crystal; system; theory; remark; result
the reaction AlH(CH3)2* → Al(CH3)2* + H* on Al/Ir-terminated IrAl(110) precovered with 3.9 Al per nm²; 1.02 nm² cell; harmonic transition-state theory on RPBE//rev-vdW-DF2; "it may split as it lands; no saddle was found on the path"; "log10(k1/s⁻¹), forward step, T = 200 °C 12.8; log10(k1/s⁻¹), forward step, T = 300 °C 13.1; log10(k1/s⁻¹), forward step, T = 400 °C 13.1"
elementary step AlH2(dmap)* → AlH2* + dmap* over the Ni(111) slab; dmap: 1-dimethylamino-2-propoxide; harmonic transition-state theory on r²SCAN+rVV10//rev-vdW-DF2; "the same calculation in rev-vdW-DF2 missed its lab check on barriers; only an estimate, as no saddle converged; a reactant or product has no intact minimum; further bonds break past the saddle"; "log10(k1/s⁻¹), forward step, T = 200 °C -5.0; log10(k1/s⁻¹), forward step, T = 300 °C -1.9; log10(k1/s⁻¹), forward step, T = 400 °C 0.3; log10 of the reaction probability per gas-surface collision at 300 °C 0.0"
the reaction Co(acac)2* → Co(CH3C(O)CHC(CH2)O)(acac)* + H* on Si-terminated CoSi2(111) precovered with 2.7 N(CH3)2 per nm²; 1.49 nm² cell, acac: acetylacetonate; harmonic transition-state theory on r²SCAN+rVV10//rev-vdW-DF2; "the same calculation in rev-vdW-DF2 missed its lab check on clean surfaces' barriers; may be too fast, as any rise to the separated fragments isn't counted; may be bound too weakly, as this method favours another spin"; "log10(k1/s⁻¹), forward step, T = 200 °C 4.7; log10(k1/s⁻¹), forward step, T = 300 °C 6.0; log10(k1/s⁻¹), forward step, T = 400 °C 6.9; log10 of the reactive sticking probability at 300 °C, assuming no blocking by the layer -1.7"
the reaction Al(C2H5)(dmap)* → Al(dmap)* + C2H5* on Al/Cu-terminated η2-CuAl(001) (axes b < c < a); dmap: 1-dimethylamino-2-propoxide; harmonic transition-state theory on optB88-vdW//rev-vdW-DF2; the same calculation in rev-vdW-DF2 missed its lab check on barriers; "log10(k1/s⁻¹), forward step, T = 200 °C 3.5; log10(k1/s⁻¹), forward step, T = 300 °C 5.1; log10(k1/s⁻¹), forward step, T = 400 °C 6.2; 300 °C reverse rate constant per site at unit coverages, log10(k/s⁻¹) 3.9"